Task: estimate the LAK on r2SCAN geometries result for a Ga atom (bonded to 5 O; 3.84 Å from the defect) at an O vacancy holding one H (charge +1; as H on metal; the missing O was bonded to 1 In, 1 Ga and 2 Zn; nearest metals Zn at 1.8 Å, In at 2.2 Å, Zn at 2.3 Å, Zn at 3.0 Å and Ga at 3.1 Å) in a-InGaZnO4 cooled at a rate of 3 × 10¹² K/s (remark: such values missed their lab check; a learned potential made the glass).
Answer: NQCC C_Q for Ga-71 -11.0 MHz